{"formula": "HfZrO2Se2", "sg": "Pmm2, #25", "case": "at 8 GPa", "xc": "HSE06@PBE", "calculated smallest valence-to-conduction band gap at the same k-point [eV]": 1.817}
{"formula": "ZrSn3S7Se", "sg": "R3m, #160", "xc": "ωB97X", "calculated smallest valence-to-conduction band gap at the same k-point [eV]": 5.891}
{"formula": "SbInO3", "sg": "Pnma, #62", "xc": "HSE06 hybrid DFT", "calculated smallest valence-to-conduction band gap at the same k-point [eV]": 3.047, "median energy of optical excitations [eV]": 7.441}
{"formula": "NaLaHf2O6", "sg": "P4/mmm", "xc": "MS2", "calculated smallest valence-to-conduction band gap at the same k-point [eV]": 4.036}
{"formula": "SrPtI6", "sg": "R-3m", "xc": "HSE06+D3", "calculated smallest valence-to-conduction band gap at the same k-point [eV]": 1.098, "direction-averaged hole mass m_h (harmonic mean) [m₀]": 1.661}
{"formula": "Ba2Cd2AsSbF2", "sg": "P4mm", "case": "on the lattice of Ba2Zn2AsSbF2", "xc": "DFT (PBEsol)", "calculated smallest valence-to-conduction band gap at the same k-point [eV]": 0.657}
{"formula": "In4SnS4", "sg": "Pa-3", "xc": "HSE06 hybrid DFT", "calculated smallest valence-to-conduction band gap at the same k-point [eV]": 2.077, "direction-averaged hole mass m_h (harmonic mean) [m₀]": 0.569}
{"formula": "InSH", "sg": "Pm", "xc": "r2SCAN+D4", "calculated smallest valence-to-conduction band gap at the same k-point [eV]": 2.136}